Calculated properties

crystal & symmetry & system & method & remark & result \\
\hline
K$_{3}$TeF & Pm$\bar{3}$m, No. 221 & +1.2% (001) biaxial strain & TASK & - & harmonic mean of the directional hole effective masses 0.992 m0 \\
SnGeSi2O8 & Cmm2 & -1% biaxial strain in the (001) plane & optB86b-vdW & - & harmonic mean of the directional hole effective masses 1.364 m0 \\
TiHfSr$_{2}$O$_{6}$ & Amm2, No. 38 & - & GGA-PBEsol & doubtful & harmonic mean of the directional hole effective masses 1.341 m0 \\
Al$_{2}$YInN$_{4}$ & P$\bar{4}$2m, No. 111 & +0.5% (110) biaxial strain & GGA-PBEsol & - & harmonic mean of the directional hole effective masses 1.367 m0 \\
PbSi$_{3}$C$_{4}$ & Pmm2, No. 25 & - & RPBE & - & harmonic mean of the directional hole effective masses 0.693 m0 \\
ZnCdCa$_{2}$O$_{4}$ & Cm, No. 8 & - & GGA-PBE & - & harmonic mean of the directional hole effective masses 1.020 m0 \\
GeSi3 & P3m1 & +1.5% biaxial strain in the (0001) plane & GGA-PBE & - & harmonic mean of the directional hole effective masses 0.175 m0; strain-induced change in total energy 5.904 meV/atom; average in-plane stress (σ$_{xx}$ + σ$_{yy}$)/2 (tensile > 0) 2.901 GPa \\
SiGe$_{5}$N$_{8}$ & Pm, No. 6 & +3% (001) biaxial strain & GGA-PBEsol & - & harmonic mean of the directional hole effective masses 1.346 m0; strain-induced change in total energy 23.06 meV/atom; average in-plane stress (σ$_{xx}$ + σ$_{yy}$)/2 (tensile > 0) 10.06 GPa \\
ZrSi$_{5}$C$_{6}$ & P3m1, No. 156 & - & GGA-PBEsol & doubtful & harmonic mean of the directional hole effective masses 0.573 m0 \\
MoTiN$_{2}$O$_{2}$ & C2/m, No. 12 & -0.5% (010) biaxial strain & GLLB-SC & doubtful & harmonic mean of the directional hole effective masses 2.115 m0 \\
Zn$_{2}$MgO$_{3}$ & Cc, No. 9 & uniaxial strain ε = -1.5% along [001] & GGA-PBEsol & - & harmonic mean of the directional hole effective masses 0.736 m0; strain-induced change in total energy 1.014 meV/atom; axial stress under uniaxial loading (tensile positive) -1.711 GPa \\
MoSeTe & R3m & - & vdW-DF2 & - & harmonic mean of the directional hole effective masses 1.202 m0; polycrystalline shear modulus in the Voigt-Reuss-Hill approximation 24.89 GPa; polycrystalline Young's modulus (Hill) 63.38 GPa; elastic tensor component C$_{11}$ 122.8 GPa; elastic tensor component C$_{12}$ 40.88 GPa \\
tetragonal ZrOS & P4/nmm & -0.75% biaxial strain in the (001) plane & DFT-LDA & - & harmonic mean of the directional hole effective masses 0.447 m0; strain-induced change in total energy 1.744 meV/atom; average in-plane stress (σ$_{xx}$ + σ$_{yy}$)/2 (tensile > 0) -2.871 GPa \\
TiSnSr$_{2}$O$_{6}$ & P4/mmm, No. 123 & - & GGA-PBEsol & doubtful & harmonic mean of the directional hole effective masses 1.076 m0 \\
thenardite (Na$_{2}$SO$_{4}$) & Fddd, No. 70 & +4.5% biaxial strain in (001), no Poisson relaxation & RPBE & doubtful & harmonic mean of the directional hole effective masses 7.779 m0 \\
TiLa$_{2}$SnO$_{6}$ & R$\bar{3}$, No. 148 & - & mBJ & - & harmonic mean of the directional hole effective masses 0.719 m0 \\